1. Mo4 Ti1 (R$\bar{3}$m, rhombohedral): EAM (force field) volume 16 Å³ per atom
2. Al4 N3 P1 (P3m1, trigonal): DFT-PBEsol lowest optical phonon at the zone centre (negative if imaginary) 98.43 cm⁻¹
3. Cd1 Hg2 Te4 Zn1 (Amm2, orthorhombic): DFT-r2SCAN volume 34 Å³ per atom
4. Pt1 Ta1 (Cmcm, orthorhombic), +1.5% isotropic strain within the (010) plane: DFT-PBEsol calculated band gap 0.0 eV [experimental value: unstrained Pt1 Ta1 (phase not stated): band gap 0 eV (a metal, no gap)]